{"compound": "gallium zinc oxide (amorphous, 5 Ga per 1 Zn)", "system": "Ga atom (neighbours O at 1.89, 1.90, 1.97 and 1.99 Å; H at 1.70 Å; nearest metal Zn at 2.76 Å; 1.7 Å from the defect) at an O vacancy with one H 2.4 Å away (charge -1; as H on metal; the missing O was bonded to 3 Ga; the metals nearest to the vacant site are Ga at 1.5 Å, Ga at 1.7 Å, Ga at 2.1 Å, Ga at 3.1 Å and Zn at 3.4 Å)", "method": "HSE06 on r2SCAN geometries", "remark": "such values missed their lab check; a learned potential made the glass; metals trap two of the electrons", "quadrupole coupling C_Q of ⁷¹Ga [MHz]": 17.3, "field-gradient asymmetry η": 0.62}
{"compound": "amorphous Ga2O3", "system": "Ga atom (bonded to 5 O at 1.89 to 2.02 Å) (the lower in coupling of 2 such), defect-free, quenched sample 5", "method": "r2SCAN", "remark": "such values missed their lab check; a learned potential made the glass", "quadrupole coupling C_Q of ⁷¹Ga [MHz]": -8.1, "field-gradient asymmetry η": 0.14}
{"compound": "indium gallium oxide (amorphous, 1 In per 5 Ga)", "system": "Ga atom (bonded to 5 O at 1.88 to 2.00 Å), pristine, quenched model 7", "method": "r2SCAN", "remark": "such values missed their lab check; a learned potential made the glass", "quadrupole coupling C_Q of ⁷¹Ga [MHz]": 3.9, "field-gradient asymmetry η": 0.60}
{"compound": "amorphous In-Ga oxide (In:Ga = 1:2)", "system": "Ga atom (bonded to 5 O; 2.31 Å from the defect) at interstitial H (charge +1; as a hydroxyl; nearest metals Ga at 2.3 Å, In at 2.4 Å, In at 2.6 Å, Ga at 2.7 Å and In at 2.9 Å)", "method": "HSE06 on r2SCAN geometries", "remark": "such values missed their lab check; a learned potential made the glass", "quadrupole coupling C_Q of ⁷¹Ga [MHz]": -15.6}